First-principles data

Compound  Case  Functional  Remark  Result
TeO2(101) (P4_12_12)/Se(10-10) (P3_121) interface  -  r²SCAN+rVV10 with HSE06 band edges  -  valence band offset (film relative to the substrate) -1.48 eV; conduction band offset (film relative to the substrate) 1.07 eV
CuSe2(101) (Pnnm) on Ag3AsS3(11-20) (R3c)  -  r²SCAN+rVV10 with HSE06 band edges  this method failed a lab check: a barrier's change between two metals on one substrate  Ec − EF at the interface 1.59 eV; EF − Ev at the interface 0.19 eV
In0.9375Al0.0625As0.8125Sb0.1875/In0.125Al0.5625Ga0.3125Sb interface, (001) orientation, at the in-plane lattice constant of GaSb  -  HSE06+SOC  -  conduction band offset (second layer relative to the first layer) 1.235 eV; valence band offset (first layer relative to the second layer) -0.281 eV; calculated band gap of the first layer 0.241 eV; calculated band gap of the second layer 1.195 eV
amorphous Al0.5Ta0.5O1.45N0.36 on GaN  -  r2SCAN meta-GGA  a learned potential made the glass  volumetric mass density of the gate dielectric 5.864 g cm⁻³; optical dielectric constant of the insulator 3.934
arsenic replacing silicon at the interface between TiN(001) and Si(001)  0.67×10¹⁴ per cm²  r2SCAN meta-GGA  an idealized interface; this method failed its lab check  Schottky barrier height change for electrons relative to the clean interface -0.12 eV
In0.1875Ga0.8125As/In0.3125Ga0.6875P on GaAs(110)  -  HSE06+SOC  -  conduction band offset (second layer relative to the first layer) 0.339 eV; valence band offset (first layer relative to the second layer) 0.529 eV; calculated band gap of the first layer 1.057 eV; calculated band gap of the second layer 1.924 eV
NiGe(001) (Pnma)/Ba4Sb2O(001) (I4/mmm) interface  -  r²SCAN+rVV10  this method failed a lab check: work of separation  work of separation (WoS) 1.25 J/m^2
P63/mmc C(0001) on Pa-3 SrN2O6(111)  -  r²SCAN+rVV10 with HSE06 band edges  this method failed a lab check: a barrier's change between two metals on one substrate  Ec − EF at the interface 0.70 eV; EF − Ev at the interface 5.09 eV
β-Al1.5In0.5O3/β-Al0.75In0.5Ga0.75O3 interface, (001) orientation, at the in-plane lattice constant of β-Ga2O3  -  a dielectric-dependent hybrid+SOC  -  conduction band offset (second layer relative to the first layer) -0.732 eV; calculated band gap of the first layer 6.107 eV; calculated band gap of the second layer 4.990 eV
Nb(110)/CaO(001) (rock salt structure)  -  r²SCAN+rVV10  -  equilibrium interfacial distance d0 2.56 Å
V6Si5(010) (Ibam)/Pb(100) (Fm-3m) interface  -  r²SCAN+rVV10  -  work of separation (WoS) 1.86 J/m^2; closest atomic contact across the interface 2.74 Å; interfacial contact potential 0.57 eV
GaGeTe(0001) (R-3m)/GeS(001) (Pnma) interface  -  r²SCAN+rVV10 with HSE06 band edges  -  valence band offset (film relative to the substrate) 0.24 eV; conduction band offset (film relative to the substrate) -0.65 eV
I-42d ZnSnP2(100) on F-43m ZnS(100), fit 2  -  r²SCAN+rVV10 with dielectric-dependent hybrid r²SCAN band edges  not checked against measurements  valence band offset (film relative to the substrate) 1.86 eV; conduction band offset (film relative to the substrate) -0.32 eV
Al0.1875Ga0.8125N/In0.125Al0.5Ga0.375N interface, (10−10) orientation, at the in-plane lattice constant of GaN  -  HSE06+SOC  this method failed a lab check: barrier for holes  valence band offset (first layer relative to the second layer) -0.007 eV
Al(001) on YF3(010) (β-YF3 structure)  -  r²SCAN+rVV10  this method failed a lab check: a work of adhesion's change between two substrates  interfacial cleavage energy 0.24 J/m^2; metal–substrate work of adhesion Wa (not exceeding 2σ_metal) 0.24 J/m^2; Young–Dupré contact angle 143 degrees
3C-SiC–amorphous Al0.8Zr0.2O1.6 interface  -  r²SCAN with hybrid band edges  a learned potential made the glass; this method failed its lab check  electron tunneling barrier 2.223 eV; hole tunneling barrier 2.474 eV
amorphous SiO2/largely crystalline HfO2 with a mixed oxide layer of 50% V and 50% Y at 3.6×10¹⁴ cations/cm²  -  r²SCAN with HSE06's opening  a learned potential made the glass; this method failed its lab check  calculated VBM-to-CBM gap of the slab 3.471 eV
3C-SiC(110)–Rh2Si interface  -  r²SCAN with HSE06 band edges  this method failed its lab check  Ec − EF at the interface 0.80 eV; EF − Ev at the interface 1.42 eV
AlGaAs2(112) (P-4m2) [zincblende (110)]/AlInN2(100) (Pmc2_1) [wurtzite (11-20)] interface  -  r²SCAN+rVV10  -  work of separation (WoS) 1.53 J/m^2; closest atomic contact across the interface 1.87 Å; interface dipole potential step ΔV 0.74 eV
YRh2(100) (Fd-3m) on Cu2ZnGeS4(001) (I-42m)  -  r²SCAN+rVV10 with HSE06 band edges  this method failed a lab check: a barrier's change between two metals on one substrate  Ec − EF at the interface 1.05 eV; EF − Ev at the interface 0.61 eV
1L InSe contacted by NbS2  -  r²SCAN+rVV10 with HSE06 band edges  this method failed a lab check: a barrier's change between two contacts, against spectra  Ec − EF at the interface 1.814 eV; EF − Ev at the interface 0.598 eV
NdSe(100) (Fm-3m)/InSe(0001) (P-6m2) interface  -  r²SCAN+rVV10  -  closest atomic contact across the interface 2.87 Å; interface dipole potential step ΔV -2.15 eV
P63/mmc Ti(10-11) on F-43m TiCoSb(110)  -  r²SCAN+rVV10  this method failed a lab check: work of separation  work of separation (WoS) 3.52 J/m^2
Nb6C5 on Si(110)  -  r²SCAN with HSE06 band edges  this method failed its lab check  Ec − EF at the interface 0.29 eV; EF − Ev at the interface 0.83 eV